DFT results

Task: estimate the r2SCAN+rVV10 result for Cs2OsONI5 (I4mm).
Answer: bulk modulus 12 GPa

Q: What does Pollmann-Büttner model on r2SCAN, with the ions' screening give for Ba2ZnSe3 (Pnma)?
A: The binding energy of the direct exciton with the ions' screening is 0.0422 eV and the radius of the direct exciton with the ions' screening is 15.0 Å.

Task: estimate the time-dependent LDA result for ordered Ga0.5Al1.5O3 (R3).
Answer: main peak of electron energy loss by TDDFT 24.8 eV

Q: What does r2SCAN give for Na2S2O7 (P-1)?
A: The density is 2.64 g/cm³, the energy above competing phases is -89 meV/atom and the cohesive energy is 4.29 eV/atom.
As measured, it has a density of 2.658 g/cm³.